First-principles data

NaOH·H2O in Pbca / r2SCAN+rVV10 / compression modulus 30 GPa
Mg38GeO40 in P1, elements: metals / hybrid DFT (HSE06) / lowest formation energy of an A_B + B_A antisite defect pair 0.05 eV
Cs7AsTe2 in P2/m / r2SCAN+rVV10 / magnetic moment 0.0 μB/atom
Ba4PdPt3Si4 in P-6m2 / DFT (r2SCAN) / compression modulus 72 GPa
PbBAsO5 in P3_1 / DFT (r2SCAN) / enthalpy of formation -1.8 eV/atom
Y9Al in Cmmm / DFT (r2SCAN) / crystallographic density D_x 4.36 g/cc / energy relative to the most stable decomposition products 42 meV/atom / cohesive energy (E_coh) 4.13 eV/atom / electronic DOS g(E_F) 1.10 per eV per atom
KLu2Sc3Ir4Au2 in P4/mmm / DFT (PBEsol) / average surface energy γ_avg of the Wulff particle 0.58 J m-2 / surface area fraction of the dominant form on the equilibrium crystal shape 72 % / Wulff shape flatness 4.86 / crystal elongation from the Wulff construction 1 / Wulff shape sphericity Ψ 0.61 / E_form (5 nm NP) -0.670 eV/atom
Cu8MgCd15In7BS32 in P1 / r2SCANh / crystallographic density D_x 4.66 g/cc / energy relative to the most stable decomposition products 31 meV/atom
AlSb in Pm-3n, (111) surface / r2SCAN+rVV10 / surface energy 0.4 J m-2
Ni5ZnIn2N2 in I4/mmm / revTPSS / atomic volume 12 Å³/atom
PtHg in P4/mmm, (1 0 0) facet / DFT (r2SCAN) / WF 4.4 eV
CrB-type ScSi in Cmcm / DFT (PBEsol) / crystallographic density D_x 3.44 g/cc / energy relative to the most stable decomposition products -77 meV/atom / electronic DOS g(E_F) 0.52 per eV per atom [observed: density 3.363 g/cm³ (X-ray)]